First-principles data

Formula & Space group & Method & Calculated density [g/cc] & ΔE vs. competing phases [meV/atom] & Cohesive energy per atom [eV atom⁻¹] \\
\hline
Mo₇RuBa₂₄O₄₈ & P1̄ & r2SCAN & 6.22 & 1 & 5.64 \\